Calculated properties

Crystal	Symmetry	Theory	Cell volume per atom [Å^3/atom]
La2Te2HF	P-6m2	DFT-LDA	22.1